[HSE06] near-interface O interstitial in SiO2/Si(110), 3.2 Å into the amorphous SiO2 from interface 1, bonded to 2 Si at charge 0, bonded to 1 H + 1 Si at charge -2 (remark: one site in one model): net spin moment (charge state 0) = 0.00 μB, length of the O atom's shortest bond, to Si (charge state 0) = 1.559 Å, intrinsic atomic orbital (IAO) charge of the O atom (charge state 0) = -0.89 e
[HSE06] oxygen-vacancy–nitrogen complex near the interface of o-HfO2(100) grown on a-SiO2, depth into orthorhombic HfO2 from interface 1: 0.7 Å (remark: one site in one model; the defect moves or rebonds away from this site): net spin moment (charge state +4) = 1 μB, length of the N atom's shortest bond, to O (charge state +4) = 1.302 Å, intrinsic atomic orbital (IAO) charge of the N atom (charge state +4) = 0.08 e, largest Hirshfeld spin of one atom, on N (charge state +4) = 0.51 μB
[HSE06] substitutional defect As_Se in an unsupported 1T-HfSe2 sheet one monolayer thick (remark: such sites, shapes and spins missed their lab check): net spin moment (charge -1) = 0.0 μB, distance from the As atom to its nearest neighbour, Hf (charge -1) = 2.60 Å, Bader charge of the As atom (charge -1) = -1.24 e
[HSE06] O_i near the o-Hf0.5Zr0.5O2(100)/a-SiO2 interface, d = 4.8 Å from interface 1 into a-SiO2, bonding: 2 Si (q = 0), 2 Si (q = -2) (remark: one site in one model; the defect moves or rebonds away from this site; its depth differs with its charge): net spin moment (charge state -2) = 0.00 μB, length of the O atom's shortest bond, to Si (charge state -2) = 1.586 Å, intrinsic atomic orbital (IAO) charge of the O atom (charge state -2) = -0.92 e
[HSE06] Ga-vacancy defect near the interface of a pseudomorphically strained Al0.25Ga0.75N epilayer on GaN(0001), d = 1.0 Å from interface 1 into GaN, (0001) Ga-face of GaN abutting Al0.25Ga0.75N, NN: 4 N (remark: one site in one model; the defect moves or rebonds away from this site): net spin moment (charge state +2) = 1 μB, shortest distance across the vacancy, N-N (charge state +2) = 1.43 Å, largest Hirshfeld spin of one atom, on N (charge state +2) = 0.43 μB
[HSE06] near-interface Ga vacancy, SiO2 on the polar faces of Al0.25Ga0.75N, 5.8 Å deep in Al0.25Ga0.75N, measured from interface 1 (metal-polar (0001) face of Al0.25Ga0.75N against SiO2), 4 N neighbours (remark: one site in one model; the defect moves or rebonds away from this site): net spin moment (charge state +2) = 1 μB, shortest distance across the vacancy, N-N (charge state +2) = 1.40 Å, largest Hirshfeld spin of one atom, on N (charge state +2) = 0.43 μB
[HSE06] interstitial O near the interface of Al2O3 on cation-terminated In0.5Ga0.5As(001), 0.7 Å into the In0.5Ga0.5As from interface 2, the lower cation-terminated (001) face of In0.5Ga0.5As against Al2O3, bonded to 1 Al + 1 Ga + 1 In at charge 0, bonded to 1 Al + 1 Ga at charge -2 (remark: one site in one model; the defect moves or rebonds away from this site): net spin moment (charge state -1) = 1 μB, length of the O atom's shortest bond, to Al (charge state -1) = 1.762 Å, intrinsic atomic orbital (IAO) charge of the O atom (charge state -1) = -0.84 e, largest Hirshfeld spin of one atom, on In (charge state -1) = 0.32 μB
[HSE06] an O vacancy near the interface of amorphous Al2O3 on ZnO(11-20), 0.8 Å into the amorphous Al2O3 from interface 2, at a site bonded to 2 Al + 1 Zn (remark: one site in one model): net spin moment (charge state 0) = 0.00 μB, shortest distance across the vacancy, Al-Zn (charge state 0) = 2.65 Å